First-principles data

Compound; System; Method; Remark; Result
the gas-phase ligand exchange SiH(CH3)2(N(CH3)2) + SiH4 → SiH2(CH3)(N(CH3)2) + SiH3CH3; -; PW6B95-D3(BJ)//ωB97X-D3(BJ); not checked against measurements; reaction enthalpy at 298 K 5.4 kJ/mol
antimonselite (antimony triselenide); Sc_Sb defect, on the 4c site with 5 Se neighbours at a mean 2.84 Å; r2SCAN+rVV10; -; "Bader charge of the Sc atom (defect charge +2) 1.78 e; Bader charge of the Sc atom (defect charge 0) 1.77 e"